With r2SCAN, harmonic, we obtain for Ge₂Hf₂Zr (#127) a maximum phonon frequency (r2SCAN) of 249 cm-1, a r2SCAN minimum phonon frequency ω_min over cell-doubling modes (< 0 if imaginary) of 61 cm-1, an ω_upper/ω_lower of the lowest phonon gap (r2SCAN, 1 if none) of 1 and a volumetric heat capacity at 298 K in the harmonic approximation (r2SCAN) of 2.068 MJ/(m³·K).

Calculations on Fe₃NiP₄ (#6) with r2SCAN, harmonic yield a maximum phonon frequency (r2SCAN) of 446 cm-1, a r2SCAN minimum phonon frequency ω_min over cell-doubling modes (< 0 if imaginary) of 116 cm-1, an ω_upper/ω_lower of the lowest phonon gap (r2SCAN, 1 if none) of 1 and a volumetric heat capacity at 298 K in the harmonic approximation (r2SCAN) of 3.061 MJ/(m³·K).